Relaxed structures from a DFT study of As substituting for Si at the coincidence interface of tetragonal MoSi2(110) with O-terminated α-quartz SiO2(0001)

They can include metastable forms and reference structures, such as a clean host or a free molecule. Learned potentials proposed many of the starting structures, and made any amorphous part.

A slab (AsMo47O84Si128, net moment 2 μB), relaxed in r2SCAN with the first 48 atoms held:
260
Lattice="13.5521 0 0 6.7438 11.755 0 0 0 35.76" pbc="T T F"
Si 11.735 5.017 15.068
Si 16.52 6.663 15.313
Si 7.005 3.799 15.428
Si 12.997 10.16 15.391
Si 10.858 0.272 15.528
Si 2.146 1.629 15.549
O 11.549 3.495 15.582
Si 7.978 8.313 15.636
O 16.354 5.294 16.173
O 13.618 8.91 16.209
O 2.365 0.235 16.319
O 11.591 6.006 16.345
O 16.378 7.924 16.29
O 7.434 2.557 16.372
O 6.739 5.064 16.422
O 17.234 10.795 16.534
O 12.468 11.173 16.567
O 11.331 1.356 16.683
O 1.94 2.75 16.739
O 8.478 7.139 16.692
O 7.2 9.367 16.652
Si 11.523 3.014 17.177
Si 16.282 5.297 17.862
Si 13.972 9.064 17.891
Si 16.12 10.508 17.946
Si 11.7 5.409 17.984
Si 7.162 2.565 18.054
Si 7.144 5.148 18.103
Si 9.457 6.569 18.131
Si 7.121 10.484 18.069
Si 11.685 10.558 18.084
Mo 9.457 11.721 18.245
Si 2.705 2.8 18.276
Mo 13.926 4.008 18.313
Mo 7.139 7.89 18.349
Mo 16.287 7.909 18.286
Mo 18.447 11.67 18.331
Mo 7.171 0.005 18.384
Mo 4.936 3.928 18.43
Mo 9.439 3.941 18.351
Si 13.987 6.564 18.393
Mo 11.673 7.933 18.424
Si 9.317 1.348 18.528
Si 4.974 1.372 18.454
Si 4.962 6.47 18.463
Si 9.544 9.224 18.472
Si 18.451 9.164 18.571
Si 13.327 1.708 18.715
O 4.014 2.943 6.503
O 4.982 1.688 6.688
O 5.428 7.74 6.85
O 13.77 0.629 6.86
O 8.916 5.308 6.886
O 11.011 8.505 6.968
O 15.119 11.379 7.109
O 15.073 5.349 7.188
O 7.617 11.17 7.703
Si 4.431 2.481 7.995
O 8.363 6.202 8.112
O 17.592 9.545 8.067
O 11.446 7.614 8.239
O 15.631 4.365 8.336
Si 5.09 8.265 8.332
Si 9.083 4.775 8.403
O 16.232 9.177 8.429
Si 13.541 0.547 8.458
Si 10.575 8.975 8.453
Si 15.374 10.638 8.484
Si 14.6 5.571 8.723
O 5.464 3.345 8.869
O 3.415 1.702 8.965
O 8.159 3.584 8.968
O 9.07 8.893 8.957
O 12.116 0.213 9.079
O 10.513 4.702 9.111
O 6.392 8.838 9.108
O 13.119 5.209 9.179
O 11.34 10.194 9.187
O 4.344 7.209 9.311
O 14.037 10.129 9.26
O 14.306 1.574 9.435
O 16.222 11.61 9.485
O 15.195 6.769 9.617
Si 6.764 3.545 9.797
Si 7.779 8.753 9.906
Si 11.767 5.089 10.046
Si 2.238 1.769 10.059
Si 12.685 10.218 10.106
Si 10.921 0.045 10.152
Si 16.656 7.012 10.31
O 6.629 4.954 10.575
O 7.828 7.359 10.727
O 6.843 2.32 10.842
O 2.293 3.207 10.777
O 11.474 6.478 10.829
O 7.867 9.995 10.95
O 10.851 1.413 11.004
O 12.665 11.575 10.994
O 2.452 0.574 11.137
O 11.972 3.873 11.101
O 3.407 5.644 11.134
O 12.583 8.93 11.082
O 17.996 10.534 11.126
O 16.548 8.269 11.335
Si 7.286 6.073 11.529
Si 6.497 1.085 11.809
Si 2.72 4.36 11.815
Si 12.04 7.617 11.83
Si 11.322 2.637 11.919
Si 8.498 11.104 11.929
Si 17.295 9.469 12.123
O 8.594 5.434 12.248
O 14.881 4.821 12.504
O 7.882 0.682 12.562
O 6.131 6.502 12.574
O 13.292 7.008 12.642
O 10 3.188 12.685
O 3.801 3.751 12.839
O 10.805 8.071 12.794
O 7.249 11.663 12.8
O 5.363 1.556 12.877
O 12.449 2.076 12.945
O 9.648 10.469 12.884
O 16.195 10.279 13.004
O 18.442 8.819 13.081
Si 9.336 4.509 13.334
Si 14.187 5.936 13.438
Si 15.329 11.479 13.645
Si 13.247 0.926 13.744
Si 4.569 2.668 13.742
Si 5.538 7.473 13.715
Si 10.365 9.305 13.742
O 10.549 5.352 14.017
O 15.357 6.735 14.196
O 8.231 4.089 14.432
O 13.207 5.15 14.449
O 11.713 9.812 14.478
O 14.146 10.863 14.54
O 12.172 0.048 14.615
O 9.581 0.607 14.607
O 4.425 6.69 14.582
O 6.829 7.839 14.637
O 14.325 1.653 14.709
O 3.457 1.944 14.671
O 5.637 3.469 14.653
O 9.28 8.838 14.87
Mo 1.567 1.97 20.507
Si 8.337 3.29 20.509
Si 12.814 3.394 20.531
Si 6.066 4.568 20.54
Si 10.571 4.591 20.458
Si 15.076 4.616 20.503
Si 10.585 7.223 20.544
Si 15.122 7.237 20.522
Si 8.28 8.503 20.548
Si 12.827 8.548 20.521
Si 8.317 11.126 20.506
Si 12.835 11.111 20.516
Si 17.315 11.126 20.496
Si 8.297 0.642 20.619
Si 3.796 0.652 20.56
Mo 6.053 1.974 20.63
Mo 10.599 1.962 20.603
Si 3.814 3.316 20.573
Mo 3.803 5.921 20.622
Mo 8.319 5.918 20.553
Mo 12.837 5.934 20.569
Si 6.077 7.207 20.586
Si 17.303 8.514 20.624
Mo 6.065 9.82 20.63
Mo 10.552 9.836 20.642
Mo 15.091 9.821 20.624
Si 12.837 0.567 20.678
Mo 2.672 0.042 22.849
Si 4.949 1.332 22.818
Si 9.477 1.343 22.807
Si 13.993 1.353 22.823
Si 2.665 2.638 22.802
Si 7.189 2.63 22.837
Si 11.708 2.645 22.843
Mo 4.931 3.941 22.839
Mo 9.452 3.941 22.811
Mo 13.969 3.939 22.803
Si 7.201 5.254 22.791
Si 11.714 5.261 22.79
Si 16.222 5.253 22.831
Si 9.427 6.549 22.775
Si 4.916 6.55 22.82
Si 13.948 6.562 22.77
Mo 11.701 7.867 22.835
Mo 16.22 7.865 22.849
Si 9.441 9.175 22.823
Si 13.963 9.184 22.803
Si 18.49 9.175 22.835
Si 16.199 10.469 22.817
Mo 7.205 0.03 22.869
Mo 11.725 0.03 22.854
Mo 7.179 7.862 22.859
Si 7.179 10.46 22.87
Si 11.699 10.478 22.854
Si 10.554 4.596 25.029
Si 15.099 7.239 25.014
Si 3.787 0.645 25.089
Si 8.325 0.69 25.137
Si 12.843 0.685 25.076
Mo 1.559 2.001 25.08
Mo 6.052 1.978 25.111
Mo 10.598 2.022 25.113
Si 3.811 3.29 25.129
Si 8.326 3.3 25.068
Si 6.026 4.573 25.066
Si 15.083 4.596 25.09
Mo 3.785 5.886 25.074
Mo 8.318 5.892 25.062
Mo 12.852 5.911 25.063
Si 6.057 7.204 25.139
Si 10.599 7.226 25.058
Si 8.304 8.482 25.128
Si 12.828 8.525 25.109
Si 17.385 8.535 25.089
Mo 6.043 9.812 25.116
Mo 10.561 9.81 25.091
Mo 15.088 9.836 25.097
Si 8.292 11.108 25.128
Si 17.36 11.14 25.086
Si 12.819 3.301 25.184
Si 12.841 11.135 25.16
Si 13.915 1.531 27.222
Si 7.118 5.169 27.22
Si 11.648 5.224 27.178
Mo 16.297 7.959 27.192
Mo 7.218 0.069 27.348
Mo 11.756 0.104 27.253
Si 4.891 1.164 27.348
Si 2.72 2.418 27.338
Si 7.217 2.659 27.303
Mo 9.455 4 27.274
Mo 13.928 4.065 27.348
Si 16.257 5.471 27.348
Si 9.507 6.598 27.252
Si 14.023 6.678 27.262
Mo 7.196 7.709 27.345
Mo 11.748 7.815 27.293
Si 16.269 10.663 27.272
Mo 9.328 11.702 27.302
Si 9.531 1.427 27.428
Mo 4.935 3.87 27.352
Si 4.928 6.56 27.382
Si 9.496 9.127 27.368
Si 7.123 10.193 27.392
Si 11.634 10.397 27.385
Si 14.04 9.24 27.461
Mo 11.728 2.694 27.848
Mo 18.295 9.181 28.012
Si 0.359 0.089 29.048
As 2.624 3.934 29.094
Si 8.338 5.813 29.105
Si 12.79 5.827 29.129
Si 5.988 2.074 29.195
Si 15.831 9.421 29.276

A slab (AsMo47O84Si128, net moment 1.7 μB), relaxed in r2SCAN with the first 48 atoms held:
260
Lattice="13.5521 0 0 6.7438 11.755 0 0 0 35.76" pbc="T T F"
Si 11.735 5.017 15.068
Si 16.52 6.663 15.313
Si 7.005 3.799 15.428
Si 12.997 10.16 15.391
Si 10.858 0.272 15.528
Si 2.146 1.629 15.549
O 11.549 3.495 15.582
Si 7.978 8.313 15.636
O 16.354 5.294 16.173
O 13.618 8.91 16.209
O 2.365 0.235 16.319
O 11.591 6.006 16.345
O 16.378 7.924 16.29
O 7.434 2.557 16.372
O 6.739 5.064 16.422
O 17.234 10.795 16.534
O 12.468 11.173 16.567
O 11.331 1.356 16.683
O 1.94 2.75 16.739
O 8.478 7.139 16.692
O 7.2 9.367 16.652
Si 11.523 3.014 17.177
Si 16.282 5.297 17.862
Si 13.972 9.064 17.891
Si 16.12 10.508 17.946
Si 11.7 5.409 17.984
Si 7.162 2.565 18.054
Si 7.144 5.148 18.103
Si 9.457 6.569 18.131
Si 7.121 10.484 18.069
Si 11.685 10.558 18.084
Mo 9.457 11.721 18.245
Si 2.705 2.8 18.276
Mo 13.926 4.008 18.313
Mo 7.139 7.89 18.349
Mo 16.287 7.909 18.286
Mo 18.447 11.67 18.331
Mo 7.171 0.005 18.384
Mo 4.936 3.928 18.43
Mo 9.439 3.941 18.351
Si 13.987 6.564 18.393
Mo 11.673 7.933 18.424
Si 9.317 1.348 18.528
Si 4.974 1.372 18.454
Si 4.962 6.47 18.463
Si 9.544 9.224 18.472
Si 18.451 9.164 18.571
Si 13.327 1.708 18.715
O 4.017 2.941 6.504
O 4.983 1.685 6.689
O 5.431 7.737 6.849
O 13.776 0.623 6.862
O 8.919 5.312 6.884
O 11.012 8.504 6.966
O 15.114 11.374 7.111
O 15.074 5.35 7.189
O 7.626 11.169 7.71
Si 4.433 2.478 7.996
O 8.364 6.206 8.11
O 17.595 9.544 8.065
O 11.45 7.614 8.238
O 15.632 4.367 8.336
Si 5.094 8.264 8.331
Si 9.086 4.779 8.402
O 16.236 9.175 8.43
Si 13.546 0.547 8.46
Si 10.579 8.976 8.452
Si 15.377 10.635 8.486
Si 14.601 5.572 8.723
O 5.468 3.341 8.87
O 3.418 1.701 8.967
O 8.162 3.588 8.965
O 9.076 8.893 8.96
O 12.121 0.212 9.081
O 10.515 4.707 9.11
O 6.397 8.836 9.106
O 13.121 5.21 9.181
O 11.346 10.198 9.181
O 4.347 7.209 9.312
O 14.043 10.126 9.269
O 14.308 1.579 9.434
O 16.227 11.61 9.482
O 15.197 6.77 9.617
Si 6.768 3.547 9.796
Si 7.783 8.753 9.906
Si 11.768 5.092 10.046
Si 2.24 1.771 10.059
Si 12.687 10.221 10.106
Si 10.924 0.046 10.152
Si 16.658 7.013 10.31
O 6.63 4.958 10.571
O 7.831 7.361 10.73
O 6.852 2.325 10.844
O 2.298 3.208 10.779
O 11.477 6.481 10.828
O 7.867 9.997 10.948
O 10.851 1.417 11.001
O 12.664 11.582 10.989
O 2.45 0.576 11.138
O 11.969 3.876 11.103
O 3.409 5.646 11.135
O 12.576 8.937 11.086
O 17.999 10.538 11.128
O 16.55 8.272 11.332
Si 7.287 6.073 11.528
Si 6.498 1.089 11.807
Si 2.719 4.363 11.816
Si 12.039 7.621 11.832
Si 11.323 2.638 11.919
Si 8.498 11.105 11.929
Si 17.296 9.47 12.123
O 8.595 5.43 12.245
O 14.877 4.827 12.497
O 7.88 0.681 12.563
O 6.133 6.501 12.575
O 13.292 7.015 12.645
O 10.001 3.185 12.688
O 3.795 3.757 12.848
O 10.803 8.069 12.797
O 7.25 11.66 12.803
O 5.361 1.563 12.871
O 12.452 2.075 12.942
O 9.649 10.469 12.883
O 16.195 10.28 13.004
O 18.442 8.818 13.081
Si 9.337 4.508 13.334
Si 14.186 5.939 13.437
Si 15.328 11.479 13.645
Si 13.248 0.925 13.744
Si 4.567 2.671 13.743
Si 5.538 7.472 13.715
Si 10.365 9.306 13.743
O 10.548 5.351 14.017
O 15.357 6.734 14.196
O 8.23 4.089 14.431
O 13.205 5.15 14.446
O 11.714 9.812 14.477
O 14.146 10.862 14.54
O 12.171 0.049 14.615
O 9.581 0.607 14.607
O 4.425 6.691 14.581
O 6.829 7.838 14.638
O 14.325 1.654 14.708
O 3.459 1.942 14.672
O 5.636 3.469 14.654
O 9.279 8.841 14.87
Mo 1.566 1.971 20.505
Si 8.338 3.291 20.511
Si 12.813 3.397 20.528
Si 6.067 4.567 20.541
Si 10.572 4.592 20.458
Si 15.078 4.619 20.501
Si 10.585 7.222 20.541
Si 15.122 7.238 20.526
Si 8.279 8.502 20.545
Si 12.83 8.549 20.523
Si 8.316 11.127 20.501
Si 12.838 11.111 20.516
Si 17.315 11.125 20.499
Si 8.299 0.642 20.62
Si 3.797 0.654 20.556
Mo 6.056 1.973 20.628
Mo 10.598 1.961 20.604
Si 3.816 3.317 20.573
Mo 3.802 5.924 20.622
Mo 8.318 5.917 20.552
Mo 12.839 5.936 20.572
Si 6.076 7.206 20.585
Si 17.303 8.513 20.632
Mo 6.062 9.819 20.63
Mo 10.553 9.837 20.638
Mo 15.094 9.82 20.631
Si 12.835 0.566 20.68
Mo 2.672 0.043 22.836
Si 4.95 1.334 22.81
Si 9.479 1.341 22.816
Si 13.991 1.352 22.821
Si 2.667 2.642 22.798
Si 7.191 2.631 22.834
Si 11.707 2.644 22.834
Mo 4.931 3.942 22.837
Mo 9.456 3.942 22.81
Mo 13.97 3.943 22.797
Si 7.201 5.254 22.796
Si 11.714 5.264 22.799
Si 16.227 5.257 22.835
Si 4.915 6.549 22.82
Si 9.427 6.545 22.774
Si 13.955 6.567 22.779
Mo 11.699 7.867 22.827
Si 9.44 9.174 22.811
Si 13.969 9.184 22.815
Si 18.485 9.173 22.848
Si 11.701 10.48 22.844
Si 16.201 10.469 22.826
Mo 7.21 0.028 22.874
Mo 11.723 0.028 22.861
Mo 7.178 7.863 22.852
Mo 16.219 7.867 22.871
Si 7.176 10.46 22.852
Si 10.565 4.588 25.046
Si 3.792 0.653 25.068
Si 8.33 0.692 25.15
Si 12.831 0.682 25.091
Mo 1.566 1.987 25.06
Mo 6.054 1.984 25.099
Mo 10.601 2.008 25.113
Si 3.816 3.289 25.137
Si 8.336 3.306 25.059
Si 12.818 3.293 25.134
Si 6.04 4.568 25.079
Si 15.103 4.609 25.056
Mo 3.795 5.885 25.084
Mo 8.315 5.889 25.062
Mo 12.856 5.904 25.06
Si 6.045 7.194 25.123
Si 10.582 7.22 25.052
Si 15.097 7.239 25.092
Si 8.306 8.483 25.096
Si 12.813 8.514 25.074
Si 17.361 8.522 25.136
Mo 6.032 9.812 25.127
Mo 10.556 9.823 25.068
Mo 15.079 9.844 25.13
Si 8.294 11.117 25.107
Si 17.356 11.139 25.116
Si 12.833 11.143 25.157
Si 13.909 1.515 27.196
Mo 13.99 3.993 27.25
Si 11.658 5.283 27.2
Mo 11.695 7.847 27.222
Mo 7.214 0.078 27.348
Mo 11.8 0.057 27.338
Si 4.894 1.176 27.308
Si 7.269 2.64 27.252
Mo 9.472 3.997 27.268
Si 7.109 5.194 27.263
Si 16.201 5.469 27.344
Si 9.473 6.602 27.299
Mo 7.154 7.751 27.279
Mo 16.242 7.98 27.274
Si 9.485 9.121 27.343
Mo 9.341 11.716 27.284
Si 9.593 1.42 27.437
Si 2.671 2.456 27.353
Mo 4.928 3.852 27.382
Si 4.884 6.531 27.43
Si 13.903 6.569 27.433
Si 13.86 9.194 27.364
Si 7.22 10.217 27.369
Si 11.608 10.413 27.372
Si 16.247 10.648 27.369
Mo 18.433 9.173 27.637
Mo 11.758 2.811 27.94
Si 0.406 0.098 29.039
Si 5.992 2.13 29.142
Si 2.651 3.965 29.074
Si 8.367 5.723 29.154
Si 12.83 5.065 29.275
As 15.162 9.684 29.26

A slab (Mo47O84Si129, net moment 1.7 μB), relaxed in r2SCAN with the first 48 atoms held:
260
Lattice="13.5521 0 0 6.7438 11.755 0 0 0 35.76" pbc="T T F"
Si 11.735 5.017 15.068
Si 16.52 6.663 15.313
Si 7.005 3.799 15.428
Si 12.997 10.16 15.391
Si 10.858 0.272 15.528
Si 2.146 1.629 15.549
O 11.549 3.495 15.582
Si 7.978 8.313 15.636
O 16.354 5.294 16.173
O 13.618 8.91 16.209
O 2.365 0.235 16.319
O 11.591 6.006 16.345
O 16.378 7.924 16.29
O 7.434 2.557 16.372
O 6.739 5.064 16.422
O 17.234 10.795 16.534
O 12.468 11.173 16.567
O 11.331 1.356 16.683
O 1.94 2.75 16.739
O 8.478 7.139 16.692
O 7.2 9.367 16.652
Si 11.523 3.014 17.177
Si 16.282 5.297 17.862
Si 13.972 9.064 17.891
Si 16.12 10.508 17.946
Si 11.7 5.409 17.984
Si 7.162 2.565 18.054
Si 7.144 5.148 18.103
Si 9.457 6.569 18.131
Si 7.121 10.484 18.069
Si 11.685 10.558 18.084
Mo 9.457 11.721 18.245
Si 2.705 2.8 18.276
Mo 13.926 4.008 18.313
Mo 7.139 7.89 18.349
Mo 16.287 7.909 18.286
Mo 18.447 11.67 18.331
Mo 7.171 0.005 18.384
Mo 4.936 3.928 18.43
Mo 9.439 3.941 18.351
Si 13.987 6.564 18.393
Mo 11.673 7.933 18.424
Si 9.317 1.348 18.528
Si 4.974 1.372 18.454
Si 4.962 6.47 18.463
Si 9.544 9.224 18.472
Si 18.451 9.164 18.571
Si 13.327 1.708 18.715
O 4.013 2.933 6.503
O 4.98 1.678 6.689
O 5.433 7.734 6.849
O 13.777 0.618 6.861
O 8.918 5.307 6.888
O 11.01 8.5 6.966
O 15.113 11.372 7.11
O 15.074 5.35 7.188
O 7.628 11.165 7.71
Si 4.434 2.475 7.995
O 8.368 6.201 8.115
O 17.596 9.541 8.064
O 11.451 7.611 8.237
O 15.635 4.367 8.334
Si 5.095 8.261 8.331
Si 9.088 4.773 8.405
O 16.237 9.173 8.428
Si 13.548 0.544 8.459
Si 10.58 8.972 8.453
Si 15.377 10.633 8.485
Si 14.602 5.571 8.723
O 5.472 3.341 8.863
O 3.422 1.7 8.972
O 8.164 3.582 8.97
O 9.077 8.888 8.963
O 12.123 0.209 9.081
O 10.519 4.699 9.11
O 6.397 8.832 9.107
O 13.123 5.207 9.181
O 11.347 10.194 9.181
O 4.346 7.206 9.311
O 14.045 10.123 9.269
O 14.31 1.577 9.431
O 16.229 11.608 9.48
O 15.197 6.769 9.617
Si 6.767 3.545 9.796
Si 7.782 8.751 9.908
Si 11.77 5.088 10.047
Si 2.24 1.771 10.06
Si 12.688 10.217 10.106
Si 10.925 0.046 10.15
Si 16.658 7.013 10.31
O 6.628 4.957 10.57
O 7.83 7.361 10.735
O 6.843 2.323 10.845
O 2.296 3.21 10.776
O 11.475 6.479 10.826
O 7.866 9.999 10.945
O 10.852 1.418 10.996
O 12.665 11.577 10.99
O 2.448 0.578 11.141
O 11.973 3.876 11.107
O 3.408 5.647 11.137
O 12.577 8.933 11.085
O 17.999 10.539 11.13
O 16.55 8.273 11.331
Si 7.288 6.07 11.529
Si 6.498 1.085 11.808
Si 2.722 4.361 11.816
Si 12.041 7.616 11.83
Si 11.325 2.636 11.918
Si 8.5 11.102 11.929
Si 17.297 9.469 12.123
O 8.596 5.424 12.242
O 14.883 4.818 12.507
O 7.884 0.679 12.56
O 6.135 6.495 12.578
O 13.296 7.006 12.637
O 10.004 3.182 12.691
O 3.805 3.75 12.838
O 10.808 8.064 12.8
O 7.255 11.653 12.81
O 5.365 1.555 12.879
O 12.455 2.068 12.938
O 9.654 10.463 12.876
O 16.198 10.277 13.007
O 18.445 8.815 13.077
Si 9.338 4.505 13.334
Si 14.188 5.935 13.437
Si 15.33 11.478 13.645
Si 13.249 0.922 13.745
Si 4.57 2.667 13.742
Si 5.539 7.47 13.715
Si 10.367 9.302 13.742
O 10.548 5.35 14.017
O 15.357 6.735 14.197
O 8.23 4.088 14.43
O 13.206 5.15 14.447
O 11.713 9.811 14.478
O 14.145 10.862 14.539
O 12.171 0.047 14.615
O 9.581 0.607 14.607
O 4.424 6.69 14.581
O 6.829 7.838 14.639
O 14.324 1.654 14.71
O 3.457 1.943 14.67
O 5.636 3.468 14.654
O 9.278 8.84 14.868
Mo 1.567 1.971 20.508
Si 8.337 3.291 20.509
Si 12.814 3.395 20.532
Si 6.066 4.568 20.543
Si 10.571 4.592 20.457
Si 15.076 4.617 20.505
Si 10.584 7.223 20.544
Si 15.122 7.237 20.523
Si 8.28 8.501 20.546
Si 12.827 8.548 20.522
Si 8.318 11.127 20.503
Si 12.836 11.111 20.515
Si 17.316 11.126 20.496
Si 8.297 0.642 20.618
Si 3.797 0.654 20.557
Mo 6.053 1.975 20.629
Mo 10.599 1.962 20.603
Si 3.815 3.317 20.576
Mo 3.803 5.921 20.622
Mo 8.318 5.917 20.556
Mo 12.838 5.934 20.57
Si 6.077 7.206 20.585
Si 17.303 8.512 20.626
Mo 6.064 9.82 20.628
Mo 10.552 9.837 20.639
Mo 15.093 9.821 20.625
Si 12.837 0.568 20.68
Mo 2.673 0.044 22.843
Si 4.95 1.334 22.814
Si 9.479 1.342 22.803
Si 13.993 1.355 22.824
Si 2.666 2.641 22.804
Si 7.188 2.631 22.837
Si 11.708 2.644 22.845
Mo 4.931 3.941 22.846
Mo 9.454 3.938 22.812
Mo 13.969 3.94 22.806
Si 7.2 5.254 22.803
Si 11.712 5.263 22.787
Si 16.223 5.254 22.837
Si 4.916 6.546 22.819
Si 9.426 6.547 22.78
Si 13.949 6.564 22.771
Mo 11.699 7.868 22.832
Si 9.443 9.174 22.815
Si 13.966 9.185 22.803
Si 18.489 9.175 22.838
Si 11.7 10.48 22.846
Si 16.201 10.47 22.814
Mo 7.207 0.031 22.87
Mo 11.726 0.029 22.857
Mo 7.179 7.866 22.854
Mo 16.221 7.866 22.856
Si 7.179 10.463 22.852
Si 10.55 4.598 25.027
Si 15.105 7.241 25.036
Si 3.789 0.655 25.081
Si 8.324 0.69 25.135
Si 12.842 0.692 25.091
Mo 1.558 2 25.074
Mo 6.053 1.979 25.115
Mo 10.606 2.006 25.126
Si 3.813 3.292 25.14
Si 8.324 3.301 25.063
Si 6.04 4.573 25.096
Si 15.086 4.603 25.098
Mo 3.789 5.889 25.082
Mo 8.313 5.894 25.066
Mo 12.847 5.915 25.054
Si 6.05 7.196 25.123
Si 10.584 7.221 25.074
Si 8.311 8.485 25.1
Si 12.818 8.522 25.09
Si 17.376 8.527 25.105
Mo 6.033 9.82 25.122
Mo 10.56 9.816 25.08
Mo 15.088 9.838 25.101
Si 8.299 11.12 25.106
Si 17.357 11.135 25.101
Si 12.821 3.308 25.181
Si 12.832 11.14 25.153
Si 13.947 1.538 27.237
Mo 9.477 3.971 27.242
Si 11.638 5.242 27.168
Mo 16.255 7.976 27.246
Mo 7.21 0.064 27.342
Mo 11.777 0.076 27.323
Si 4.886 1.169 27.343
Si 7.237 2.667 27.297
Mo 13.953 4.069 27.347
Si 7.132 5.189 27.302
Si 9.479 6.59 27.34
Si 13.998 6.662 27.254
Mo 7.157 7.767 27.28
Mo 11.736 7.813 27.277
Si 16.227 10.662 27.307
Mo 9.334 11.716 27.291
Si 2.692 2.462 27.355
Mo 4.923 3.875 27.378
Si 16.254 5.46 27.375
Si 4.917 6.536 27.404
Si 9.495 9.118 27.36
Si 13.949 9.246 27.368
Si 7.198 10.23 27.355
Si 11.613 10.399 27.387
Si 9.517 1.408 27.454
Mo 11.704 2.692 27.748
Mo 18.419 9.176 27.656
Si 0.398 0.088 29.06
Si 2.641 3.946 29.097
Si 12.793 5.799 29.132
Si 5.995 2.074 29.181
Si 8.328 5.818 29.202
Si 15.548 9.417 29.246
